With PBEsol on HSE06 geometries, we obtain for interstitial Pt in wurtzite GaN (P63mc) (charge +3, spin 1/2, about C1 symmetry, nucleus: N with 4 Ga at 1.98 to 2.03 Å and 1 Pt at 2.37 Å, 2.37 Å from the atom with the most spin) (remark: this charge is never the stable one) an isotropic hyperfine parameter A_iso of ¹⁴N of 37.6 MHz, a dipolar hyperfine coupling T of ¹⁴N (A∥ = A_iso + 2T) of 7.36 MHz, a ¹⁴N nuclear quadrupole coupling constant of 1.09 MHz and a N↑ − N↓ in the atom's Voronoi cell of 0.154 electrons.
Calculations on the ligand transfer F* + Ga(NMe2)3 → NMe2* + GaF(NMe2)2, which hands NMe2 to a top Al atom (originally bonded to 4 F and 2 O) on non-crystalline AlOF (1.39 nm² cell) with r²SCAN+rVV10 (remark: one site of one small amorphous model; the starting site has a lower form) yield a ΔZPE of activation from the adsorbed state of 0.01 eV, a ΔZPE of the transition state relative to the separated reactants of 0.01 eV, a ZPE contribution to the adsorption energy of the unreacted adsorbed state of 0.01 eV and a zero-point contribution to the reaction energy with reactants and products both at infinite separation of 0.03 eV.
With DD-r²SCAN, we obtain for the complex formed by a Si-for-As substitution and an As vacancy defect in cubic GaAs (net spin 1 μB at charge +1 and 0 μB at charge 0) (remark: one charge is never the lowest (negative U); one vibration describes it poorly; from an extrapolated curve; such values missed their lab check) a Huang-Rhys parameter for charge state +1, from the relaxed geometry of charge state 0 of 73.
With LAK on r²SCAN geometries, we obtain for an In atom (bonded to 5 O; 3.75 Å from the defect) at an O vacancy with one H 4.6 Å away (charge +1; as H on metal; the missing O was bonded to 1 In and 3 Zn; the metals nearest to the vacant site are Zn at 1.9 Å, Zn at 2.3 Å, In at 2.6 Å, Zn at 2.9 Å and Ga at 3.2 Å) in a-InGaZnO4 model prepared by cooling at 270 K/ps (remark: such values missed their lab check, which had only other elements; a learned potential made the glass; includes a lasting rearrangement of the glass) a quadrupole coupling constant C_Q of ¹¹⁵In of -190 MHz.
Calculations on the band of the O-H stretch of hydrogen-bonded OH bonded to Si (one mode per cell) at the reacting site after the step Ta-O-H* + HfCl4 → Ta-O-HfCl3* + HCl (earlier: TaCl5 binds at O-H and loses Cl as HCl, then H2O replaces the grafted group's Cl with OH, releasing HCl (four times)) on α-cristobalite SiO2(101) with 4.9 single silanols per nm² (1.6 nm² cell) with rev-vdW-DF2 (remark: the product may have lower forms) yield an average length of the stretching bonds of 0.989 Å.
With HSE06, we obtain for Ga substituting for As near the pseudomorphic In0.5Ga0.5As/InP(001) interface (6.7 Å into the In0.5Ga0.5As from interface 1, at a site bonded to 2 Ga + 2 In) (remark: one site in one model) a total spin magnetization in charge state 0 of 0.00 Bohr magnetons, a shortest bond length of the Ga atom, to Ga, charge state 0 of 2.421 Å and an IAO charge of the Ga atom, charge state 0 of -0.17 e.
Calculations on the etch step (*Ge)(*GeH)2GeI + HI(g) → (*GeH)2GeI2 + *GeH (HI breaking the Ge-Ge back bond) on Ge(110) surface with each topmost Ge atom bonded to one H atom (1.36 nm² cell) with transition-state theory on HSE06-D3(BJ)//r²SCAN+rVV10 with a ωB97M-V cluster correction (remark: r2SCAN+rVV10 missed its lab check on barriers; other bonds change too) yield a log10(r/s⁻¹) for barrier crossing per vacant site from the gas at 1 Torr and 25 °C of -30.2, a log10(r/s⁻¹) for barrier crossing per vacant site from the gas at 1 Torr and 250 °C of -15.8, a log10(r/s⁻¹) for barrier crossing per vacant site from the gas at 1 Torr and 600 °C of -8.0, a log10(k/s⁻¹) for barrier crossing from the adsorbed state at 25 °C of -24.4, a log10(k/s⁻¹) for barrier crossing from the adsorbed state at 250 °C of -8.6 and a log10(k/s⁻¹) for barrier crossing from the adsorbed state at 600 °C of -0.2.
With rev-vdW-DF2, we obtain for SiH4 adsorbed on Si-terminated MnP-structured RhSi(011) (b < a < c) precovered with 10.1 F nm⁻² (1.58 nm² cell) (remark: the surface itself rearranges; the layer rearranges into a lower form than its reference; an adsorbed state may be short-lived; it may split as it lands; may include a further rebuilding of the surface) a net Bader charge of the adsorbate of 0.19 e, a work-function difference between the surface with and without the adsorbate of -0.38 eV and an ω_max of the adsorbate (harmonic) of 2250 cm^-1.
Calculations on Re on Mg's site in MgO (Fm-3m) (charge +2, spin 3/2, about Oh symmetry, nucleus: Re with 6 O at 2.04 Å, part of the defect and with the most spin) with PBEsol on HSE06 geometries yield a N↑ − N↓ in the atom's Voronoi cell of 2.086 electrons.
Calculations on interstitial N at the Σ5 (310)[001] symmetric tilt grain boundary in bcc Mo (one N atom per 0.31 nm² of boundary, pulled along its normal at 0 K with the lateral lattice held, 52-site bicrystal 5.2 Å across at its narrowest with boundaries 13 Å apart) with PBEsol (remark: not checked against measurements) yield a last normal stress before it first gives way of 19.2 GPa.
Calculations on an O vacancy near the interface of orthorhombic HfO2(100) on amorphous SiO2 (0.3 Å into the orthorhombic HfO2 from interface 1, at a site bonded to 2 Hf + 1 Si) with HSE06 (remark: one site in one model; this method missed its lab check; includes rebonding) yield a vertical 0 → -1 transition level above the valence band maximum of orthorhombic HfO2 of 6.11 eV, an E(q = -1, geometry of q = 0) − E(q = -1, relaxed geometry) of 1.07 eV, a vertical -1 → 0 transition level above the valence band maximum of orthorhombic HfO2 of 3.14 eV, an E(q = 0, geometry of q = -1) − E(q = 0, relaxed geometry) of 1.90 eV and a ΔQ = (Σ m_i ΔR_i²)^½ between charge states 0 and -1 of 6.4 amu^½ Å.
Calculations on cyclo[CH2CH2CH2CHCH]* on Rh(100) with detailed balance with unit sticking on optB88-vdW//rev-vdW-DF2 (remark: the same calculation in rev-vdW-DF2 missed its lab check on binding energies) yield a common logarithm of the desorption rate coefficient k_des in s⁻¹ at 200 °C of 1.3, a common logarithm of the desorption rate coefficient k_des in s⁻¹ at 300 °C of 4.1 and a common logarithm of the desorption rate coefficient k_des in s⁻¹ at 400 °C of 6.0.